Computed values

Calculations on Al₂Ga₃NP₄ [C2, No. 5] with HSE06 yield an Al₅NP₄–Ga₅NP₄ mixing energy (I4̄ endmembers as reference) of -14.54 meV atom⁻¹.